First-principles data

Task: estimate the r²SCAN result for the point defect Na_Ca in Ca1 Si4 Sr1 (space group I-4m2, No. 119) (substituted fraction x = 1/5).
Answer: unit-cell edge length a 4.356 angstrom, unit-cell edge length c 13.67 angstrom, average of the 12 shortest interatomic distances from the doping site 3.241 angstrom and relative change in mean atomic volume 0.009 %

Task: estimate the MACE-MPA-0 (machine-learned potential) result for Ag1 Ni1 Ti1 (space group I4mm, No. 107) (remark: without LO-TO splitting).
Answer: highest-frequency Γ mode without LO–TO splitting 241 cm-1

Task: estimate the r²SCAN result for the point defect Ga_Pt in alpha-Pt2Si (dopant: Ga, 6.25%).
Answer: mean density of states in a window of roughly ±0.4 eV centred on EF 0.338 states/eV per atom

Task: estimate the GGA-PBEsol result for the point defect Sn_Ti (site 1 of 2) in In1 O2 Ti4 Zn1 (space group P-6m2, No. 187) (substituted fraction x = 1/16).
Answer: mean density of states in a window of roughly ±0.4 eV centred on EF 0.634 states/eV per atom

Task: estimate the PET-OMat-S (machine-learned potential) result for Mg2Hf2SbAs (space group Cmcm).
Answer: K0 68 GPa

Task: estimate the GGA-PBEsol result for the point defect Fe_Co in Al5 Co1 Y1 (space group P4/mmm, No. 123) (dopant: Fe, 25%).
Answer: mean density of states in a window of roughly ±0.4 eV centred on EF 0.327 states/eV per atom

Q: What does HSE give for the (110) surface of wolframite-type MgMoO4 (film 7.2 angstroms in thickness)?
A: The nearest-neighbor distance averaged over all atoms is 1.805 angstrom, the separation of the film's two opposite outermost atomic planes is 7.637 angstrom and the minimum nearest-neighbour distance is 1.715 angstrom.

Task: estimate the HSE result for Ge4 Mo2 Si4 Ta1 W1 (space group Imm2, No. 44).
Answer: mean density of states in a window of roughly ±0.4 eV centred on EF 0.225 states/eV per atom and excess enthalpy over a mechanical mixture of Amm2 WMoGe2Si2 and Amm2 TaMoGe2Si2 5.866 meV/atom